DFT results

We ran mBEEF on La2CoNiO6 (R-3) (+1.2% shear strain between [11-20] and [1-100]) and found that its largest single-site spin moment (m_max) is 1.493 μB.

We ran SCAN+rVV10 on Sr2RuInO6 (Fm-3m) (on the lattice of Sr2RuAlO6) and found that its largest single-site spin moment (m_max) is 2.006 μB.

When NiSnF6 (R-3) (at 5 GPa) is calculated with PBEsol+SOC, the largest single-site spin moment (m_max) is 1.685 μB and the largest orbital moment magnitude on any atom is 0.161 μB.

We ran GAM on CsOsF6 (R-3) (+1.5% uniaxial strain along [1-100]) and found that its largest single-site spin moment (m_max) is 2.206 μB, its energy difference ΔE with respect to the unstrained lattice is 0.388 meV atom⁻¹ and its uniaxial normal stress (compression negative) is 0.452 GPa.